First-principles data

formula & space group & case & theory & remark & result \\
\hline
AuPO2 & R-3m, No. 166 & - & PBEsol & doubtful & mean density of states in a window of roughly ±0.2 eV centred on EF 0.104 states/eV per atom \\
Ba2ZrSnO6 & P4/mmm, No. 123 & - & PBEsol & - & K0 159 GPa \\
Sn3C2Ge & P63mc & - & PBE & - & atomic volume 21.0 Å3/atom \\
HfTiN & Cmmm & -0.5% uniaxial strain along [100] & optB88-vdW & - & mean density of states in a window of roughly ±0.2 eV centred on EF 0.457 states/eV per atom; ΔE vs. the undeformed cell 0.345 meV/atom; σ (uniaxial, tension positive) -1.591 GPa \\